Simulation summary

Q: What does r²SCAN give for Mg2CoIn8 in P4/mmm?
A: The magnetic moment is 0.00 Bohr magnetons per atom.